First-principles data

Formula & Space group & System & Method & Remark & Result \\
\hline
monoclinic SnGe$_{2}$N$_{4}$ & P2$_{1}$/m & (010) face, 6.4 Å film & r²SCAN & - & mean distance to the nearest neighbour 1.820 Å; distance between the film's outermost nuclei 5.393 Å; shortest distance between two atoms 1.728 Å \\
hexagonal Mn$_{3}$Ir & P6$_{3}$/mmc & (10-10) face, 8.8 Å film & PBEsol & doubtful & mean distance to the nearest neighbour 2.374 Å; distance between the film's outermost nuclei 7.241 Å; shortest distance between two atoms 2.313 Å \\
orthorhombic Si$_{2}$P$_{2}$O & Cmc2$_{1}$ & (010) face, 9.5 Å film & PBE & - & mean distance to the nearest neighbour 1.880 Å; distance between the film's outermost nuclei 7.957 Å; shortest distance between two atoms 1.667 Å \\
monoclinic TiTaSi$_{4}$ & P2$_{1}$/m & (010) face, 5.4 Å film & PBE & - & mean distance to the nearest neighbour 2.493 Å; distance between the film's outermost nuclei 3.864 Å; shortest distance between two atoms 2.375 Å \\
orthorhombic titanium aluminide & Pmmm & (110) face, 7.1 Å film & PBEsol & - & mean distance to the nearest neighbour 2.752 Å; distance between the film's outermost nuclei 4.794 Å; shortest distance between two atoms 2.720 Å \\
trigonal tin dioxide & P3$_{2}$21 & (0001) face, 6.3 Å film & r²SCAN & - & mean distance to the nearest neighbour 1.974 Å; distance between the film's outermost nuclei 3.184 Å; shortest distance between two atoms 1.923 Å \\
silicon disulfide & - & (110)-oriented film, about 14 Å thick, with Te for the outermost S & PBE & - & mean distance to the nearest neighbour 2.162 Å; height between the outermost atoms 14.61 Å; distance from a replaced site to the nearest atom of the rest of the film 2.309 Å \\
tetragonal tungsten digermanide & I4/mmm & (001) face, 8.2 Å film & PBEsol & - & mean distance to the nearest neighbour 2.668 Å; distance between the film's outermost nuclei 6.843 Å; shortest distance between two atoms 2.655 Å \\
orthorhombic silver sulphate & - & (010) face, 8.5 Å film & r²SCAN & - & mean distance to the nearest neighbour 1.730 Å; distance between the film's outermost nuclei 7.247 Å; shortest distance between two atoms 1.475 Å \\
orthorhombic KO$_{4}$Cl & - & (001) face, 11.2 Å film & PBE & - & mean distance to the nearest neighbour 1.701 Å; distance between the film's outermost nuclei 10.39 Å; shortest distance between two atoms 1.447 Å \\
chalcopyrite copper indium diselenide & - & (110) face, 6.2 Å film & PBE & - & mean distance to the nearest neighbour 2.438 Å; distance between the film's outermost nuclei 4.574 Å; shortest distance between two atoms 2.360 Å \\
orthorhombic Ta$_{5}$WC$_{6}$ & Cmmm & (010) face, 13.4 Å film & PBE & - & mean distance to the nearest neighbour 2.172 Å; distance between the film's outermost nuclei 11.35 Å; shortest distance between two atoms 2.069 Å \\
orthorhombic calcium chloride & Pnnm & (001) face, 10.3 Å film & r²SCAN & - & mean distance to the nearest neighbour 2.668 Å; distance between the film's outermost nuclei 8.462 Å; shortest distance between two atoms 2.633 Å \\
tetragonal CaCo$_{2}$As$_{2}$ & I4/mmm & (101) face, 11.2 Å film & PBE & - & mean distance to the nearest neighbour 2.422 Å; distance between the film's outermost nuclei 10.35 Å; shortest distance between two atoms 2.224 Å \\
monoclinic ordered W$_{0.5}$Mo$_{0.5}$Si$_{2}$ & P2$_{1}$/m & (010) face, 9.0 Å film & PBEsol & - & mean distance to the nearest neighbour 2.528 Å; distance between the film's outermost nuclei 6.862 Å; shortest distance between two atoms 2.498 Å \\
orthorhombic ordered Mg$_{0.5}$Hg$_{0.25}$Zn$_{0.25}$O & Amm2 & (010) face, 12.0 Å film & r²SCAN & - & mean distance to the nearest neighbour 1.967 Å; distance between the film's outermost nuclei 10.69 Å; shortest distance between two atoms 1.873 Å \\
cubic iron & Fm-3m & (111) face, 9.8 Å film & PBEsol & doubtful & mean distance to the nearest neighbour 2.349 Å; distance between the film's outermost nuclei 7.727 Å; shortest distance between two atoms 2.335 Å \\
hexagonal SrLa & P-6m2 & (11-20) face, 5.8 Å film & PBEsol & - & mean distance to the nearest neighbour 3.654 Å; distance between the film's outermost nuclei 4.563 Å; shortest distance between two atoms 3.337 Å \\
orthorhombic ordered In$_{0.4}$Al$_{0.6}$As & Imm2 & (100) face, 4.1 Å film & PBEsol & - & mean distance to the nearest neighbour 2.446 Å; distance between the film's outermost nuclei 3.110 Å; shortest distance between two atoms 2.402 Å \\
hexagonal niobium dioxide & P6$_{3}$/mmc & freestanding sheet, 3 layers & PBE+D3(BJ) & - & mean distance to the nearest neighbour 2.076 Å; height between the outermost atoms 12.12 Å; mean spacing of the layers 4.884 Å \\
Ti2AlC MAX phase & P63/mmc & (11-20) surface, 4.6 Å film & PBE & - & mean distance to the nearest neighbour 2.218 Å; distance between the film's outermost nuclei 2.936 Å; shortest distance between two atoms 2.015 Å \\
trigonal ordered CuGa$_{0.5}$Al$_{0.5}$O$_{2}$ & P-3m1 & (11-20) face, 7.3 Å film & PBEsol & - & mean distance to the nearest neighbour 1.842 Å; distance between the film's outermost nuclei 6.067 Å; shortest distance between two atoms 1.772 Å \\
hexagonal HfNbC$_{2}$ & P-6m2 & (11-20) face, 8.0 Å film & PBE & - & mean distance to the nearest neighbour 2.177 Å; distance between the film's outermost nuclei 6.413 Å; shortest distance between two atoms 2.078 Å \\
titanium nitride & - & (001) face, 8.4 Å film & PBEsol & - & mean distance to the nearest neighbour 2.036 Å; distance between the film's outermost nuclei 6.402 Å; shortest distance between two atoms 1.968 Å \\
Hf2TiCN2 & P-3m1 & (10-10) surface, 5.5 Å film & PBE & - & mean distance to the nearest neighbour 2.033 Å; distance between the film's outermost nuclei 4.179 Å; shortest distance between two atoms 1.925 Å \\
orthorhombic ZnGeN2 & Pna21 & (100) surface, 13.8 Å film & PBE & - & mean distance to the nearest neighbour 1.886 Å; distance between the film's outermost nuclei 12.24 Å; shortest distance between two atoms 1.783 Å \\
hexagonal TiTaSi$_{2}$ & P-6m2 & (11-20) face, 7.3 Å film & PBEsol & - & mean distance to the nearest neighbour 2.581 Å; distance between the film's outermost nuclei 5.615 Å; shortest distance between two atoms 2.544 Å \\
rhombohedral Sb$_{2}$SeTe$_{2}$ & R3m & freestanding sheet, 1 layer & r2SCAN+D3(BJ) & - & mean distance to the nearest neighbour 2.947 Å; height between the outermost atoms 7.254 Å; lattice constant a 4.177 Å \\
tetragonal zinc thiogallate & I-42m & (101) face, 4.7 Å film & r²SCAN & - & mean distance to the nearest neighbour 2.183 Å; distance between the film's outermost nuclei 3.749 Å \\
tetragonal PbSnO$_{2}$ & P4mm & freestanding sheet, 2 layers & rev-vdW-DF2 & - & mean distance to the nearest neighbour 2.278 Å; height between the outermost atoms 7.481 Å; mean spacing of the layers 5.090 Å \\
YCo2Ge2 & I4/mmm & (100) surface, 5.9 Å film & PBEsol & - & mean distance to the nearest neighbour 2.401 Å; distance between the film's outermost nuclei 4.142 Å; shortest distance between two atoms 2.220 Å \\
rhombohedral carbon & R-3m & freestanding sheet, 4 layers & rev-vdW-DF2 & - & mean distance to the nearest neighbour 1.423 Å; height between the outermost atoms 10.46 Å; mean spacing of the layers 3.488 Å \\